Relaxed structures from a DFT study of these cases:
- tetrakis(dimethylamido)hafnium adsorbed on a full inhibitor layer of octylphosphonic acid (bound by OctPO3H2 + OH* → PC8H18O3* + H2O; 4.1 per nm²) on amorphous SiO2 with 4.1 OH per nm²
- the reaction [C8H17O3P]H* + Hf(NMe2)4 → [C8H17O3P]Hf(NMe2)3* + HNMe2 (Hf(NMe2)4 = tetrakis(dimethylamido)hafnium) at a full inhibitor layer of octylphosphonic acid (bound by OctPO3H2 + OH* → PC8H18O3* + H2O; 4.1 per nm²) on amorphous SiO2 with 4.1 OH per nm²
- tetrakis(dimethylamido)hafnium adsorbed on a full inhibitor layer of octylphosphonic acid (bound by OctPO3H2 + OH* → PC8H18O3* + H2O; 4.1 per nm²), less one molecule per cell, on amorphous SiO2 with 4.1 OH per nm²
- the reaction [C8H17O3P]H* + Hf(NMe2)4 → [C8H17O3P]Hf(NMe2)3* + HNMe2 (Hf(NMe2)4 = tetrakis(dimethylamido)hafnium) at a full inhibitor layer of octylphosphonic acid (bound by OctPO3H2 + OH* → PC8H18O3* + H2O; 4.1 per nm²), less one molecule per cell, on amorphous SiO2 with 4.1 OH per nm²
- the reaction O-H* + Hf(NMe2)4 → O-Hf(NMe2)3* + HNMe2 (Hf(NMe2)4 = tetrakis(dimethylamido)hafnium) at a full inhibitor layer of octylphosphonic acid (bound by OctPO3H2 + OH* → PC8H18O3* + H2O; 4.1 per nm²), less one molecule per cell, on amorphous SiO2 with 4.1 OH per nm²

They can include metastable forms and reference structures, such as a clean host or a free molecule. Learned potentials proposed many of the starting structures, and made any amorphous part.

A slab (C46H114HfN3O70P5Si29), relaxed in r2SCAN+rVV10 with the first 34 atoms held:
268
Lattice="12.0481 0 0 -0.1842 12.0409 0 0 0 37.5" pbc="T T F"
H 6.495 8.504 6
H 1.397 2.37 6.221
H 5.891 4.253 6.189
H 11.44 11.547 6.236
O 0.269 11.591 6.618
O 0.771 2.226 6.933
O 8.161 3.645 7.092
H 10.633 4.226 7.212
Si 6.606 3.958 7.436
Si 6.571 8.685 7.449
Si 0.771 0.764 7.654
O 7.192 10.182 7.743
H 2.94 4.14 7.884
Si 9.444 3.98 8.027
O 5.941 2.668 8.148
O 7.549 7.546 8.092
O 5.076 8.57 8.086
O 2.237 0.405 8.21
O 6.488 5.182 8.481
O 9.145 0.083 8.704
O 11.695 0.874 8.784
O 9.067 5.368 8.81
O 3.884 10.753 8.875
O 9.703 2.679 8.951
Si 7.654 6.183 8.968
Si 7.948 10.878 9.001
Si 3.326 0.06 9.347
Si 10.2 1.178 9.301
Si 4.285 9.267 9.312
O 8.806 9.659 9.647
O 2.968 8.441 9.835
O 6.863 11.426 10.101
O 5.329 9.28 10.562
O 2.308 11.819 10.685
Si 3.016 4.3 9.321
O 3.042 5.897 9.425
O 4.476 1.164 9.665
Si 5.367 2.521 9.684
O 4.376 3.747 9.985
O 1.795 3.618 10.14
Si 2.86 7.011 10.546
O 7.345 6.429 10.551
O 10.258 1.059 10.904
O 6.479 2.659 10.889
O 1.393 6.797 11.19
Si 9.184 9.462 11.213
O 11.681 3.212 11.437
O 10.686 9.977 11.414
Si 1.239 3.309 11.63
O 4.128 7.014 11.568
Si 7.094 11.471 11.701
O 8.999 3.171 11.776
O 8.969 7.973 11.781
Si 10.405 2.345 11.887
Si 4.936 8.398 11.904
Si 7.63 7.068 12.017
Si 1.988 0.315 12.116
O 7.826 0.871 12.123
Si 7.566 2.46 12.09
O 8.221 10.407 12.092
O 1.949 1.947 12.202
O 0.282 11.873 12.216
O 6.373 8.007 12.508
O 1.498 4.588 12.612
Si 1.008 6.139 12.615
Si 11.469 10.605 12.667
O 5.818 11.171 12.659
O 3.882 9.22 12.826
O 11.472 6.332 12.981
O 0.366 9.387 13.139
O 7.851 6.046 13.238
O 2.656 11.592 13.278
O 10.711 1.845 13.38
O 7.262 2.791 13.676
O 1.784 7.092 13.696
O 10.486 11.202 13.817
Si 3.26 10.228 13.934
Si 1.045 8.44 14.254
Si 5.869 11.216 14.289
Si 10.391 0.654 14.423
Si 11.006 6.544 14.544
O 3.946 4.549 14.697
O 7.144 10.273 14.732
O 6.215 0.683 14.762
O 8.82 0.79 14.755
O 6.107 5.733 14.83
Si 7.475 1.684 14.871
Si 7.792 6.312 14.897
O 9.473 6.73 14.869
O 2.197 9.407 14.87
O 4.502 10.628 14.89
H 3.056 4.325 15.112
O 11.863 7.836 15.143
O 11.581 5.184 15.233
H 9.812 9.844 15.28
H 4.132 7.577 15.354
O 7.257 7.866 15.371
P 4.87 5.364 15.635
O 11.335 0.809 15.72
P 7.591 9.289 15.853
H 2.966 1.356 16.011
O 1.71 4.092 15.966
H 11.492 1.701 16.073
H 2.937 6.58 16.162
C 3.999 6.842 16.153
H 9.66 8.387 16.202
C 9.337 9.424 16.166
O 7.975 5.402 16.303
O 7.505 2.298 16.38
P 0.393 4.595 16.409
H 4.385 2.072 16.783
H 4.104 0.334 16.903
C 3.613 1.311 16.893
O 5.141 4.473 16.874
O 11.522 3.442 16.952
H 3.865 9.424 17.056
O 6.756 9.588 17.108
H 0.985 6.728 17.182
H 6.857 10.625 17.341
H 9.756 11.209 17.298
O 7.176 11.97 17.307
H 1.04 0.543 17.424
H 10.68 3.866 17.373
H 11.457 8.767 17.393
H 5.962 4.531 17.451
C 4.427 7.397 17.508
H 5.504 7.577 17.511
C 9.767 10.132 17.455
H 9.926 1.435 17.56
C 0.451 5.892 17.64
P 7.571 1.358 17.705
H -0.141 10.426 17.677
P 8.31 5.328 17.847
H 11.469 6.223 17.799
H 2.629 8.508 17.895
C 3.71 8.698 17.859
C 11.159 9.669 17.935
H 9.053 7.583 18.016
O 9.666 4.731 18.068
C 2.804 1.513 18.167
H 2.372 2.521 18.168
H 7.302 7.453 18.157
H 9.029 9.931 18.233
H 1.982 11.519 18.229
C 1.701 0.471 18.296
H 4.232 6.637 18.268
C 9.219 1.63 18.369
O 7.164 4.558 18.532
C 8.246 7.009 18.479
O 6.532 1.923 18.641
H 9.282 2.703 18.572
H 11.81 2.19 18.727
H 1.574 4.489 18.874
H 3.471 1.459 19.035
C 1.1 5.472 18.967
H 5.178 9.707 19.075
H 1.911 6.172 19.185
C 4.164 9.307 19.185
H 9.719 11.868 19.344
H 0.93 8.154 19.416
C 11.219 9.365 19.433
H 3.527 10.169 19.418
C 0.857 0.536 19.566
C 9.598 0.834 19.63
H 10.577 8.504 19.649
H 1.26 9.855 19.638
H 0.026 11.699 19.59
C -0.026 1.778 19.713
H 3.491 4.984 19.719
C 0.575 9.053 19.932
H 11.468 4.645 20.04
C 8.351 7.066 20.001
H 10.796 10.197 20.007
H 5.486 0.369 20.128
H 5.164 5.419 20.059
H 11.601 6.386 20.145
H 8.591 9.221 20.128
H 0.524 2.563 20.243
C 0.141 5.46 20.153
H 4.932 7.58 20.21
H 8.722 0.726 20.275
Hf 6.53 3.191 20.325
H 9.364 6.772 20.294
H 3.198 7.766 20.346
H 1.51 0.447 20.443
H 7.685 6.317 20.441
C 4.142 8.327 20.35
H 6.966 8.659 20.445
C 10.703 1.518 20.45
C 4.286 4.894 20.465
C 8.022 8.423 20.614
H 6.711 11.508 20.699
H 10.304 2.469 20.816
N 4.618 3.52 20.758
H 2.675 2.708 20.882
C 6.145 0.225 20.985
H 9.396 4.392 20.955
H 10.898 0.911 21.344
N 6.751 1.472 21.413
H 3.98 5.444 21.367
C 0.668 8.84 21.441
C 3.6 2.795 21.469
H 1.461 4.428 21.507
C 0.891 5.361 21.474
H 1.638 6.163 21.502
H 3.951 1.788 21.696
H 1.618 8.347 21.671
C 4.343 8.98 21.708
H 5.268 9.565 21.687
N 7.457 4.329 21.767
H -0.116 8.145 21.766
H 5.366 11.831 21.803
C 8.877 4.523 21.91
H 3.538 9.703 21.897
H 1.265 10.86 21.865
C 8.331 8.428 22.106
H 9.367 8.091 22.245
H 11.634 10.537 22.244
H 9.114 5.535 22.267
C 0.593 10.107 22.287
H 8.809 10.511 22.316
H 3.343 3.292 22.418
H 8.301 0.578 22.547
H 9.32 3.822 22.637
H 11.311 6.249 22.568
H 5.19 7.229 22.607
H 7.702 7.681 22.607
H 7.122 10.136 22.574
C 7.46 1.28 22.659
C 0.016 5.465 22.716
C 4.419 7.971 22.847
C 8.135 9.778 22.779
H 11.505 4.534 22.86
H 5.701 4.56 22.908
H 3.476 7.412 22.903
H 7.859 2.221 23.028
C 6.78 4.703 22.994
H 6.969 5.757 23.251
H 6.801 0.856 23.435
C 0.991 9.832 23.731
H 1.389 6.711 23.793
H 2.031 9.501 23.776
H 7.13 4.107 23.852
C 0.817 5.79 23.969
H 1.56 5.003 24.15
H 10.25 8.726 24.148
C 4.727 8.602 24.197
H 0.381 9.04 24.169
H 5.681 9.132 24.168
C 8.369 9.752 24.288
H 10.388 10.463 24.301
H 0.893 10.718 24.362
H 3.964 9.327 24.486
H 7.792 8.928 24.727
C 9.832 9.594 24.669
H 7.979 10.672 24.737
H 11.237 6.732 25.001
H 4.786 7.85 24.988
C -0.042 5.979 25.212
H 11.468 5.05 25.43
H 1.291 7.349 26.231
C 10.053 9.436 26.165
C 0.77 6.407 26.426
H 11.114 9.341 26.407
H 9.545 8.545 26.543
H 1.527 5.66 26.676
H 9.661 10.297 26.713
H 0.14 6.551 27.305
